First-principles data

compound	space group	case	functional	net magnetic moment μ [μB per atom]
LaMnSbO6	P312	-1% biaxial strain in the (0001) plane	PBEsol+U	0.33